NaAlSnTe2Se2 [C2]; DFT-HSE06; calculated energy band gap: 2.39 eV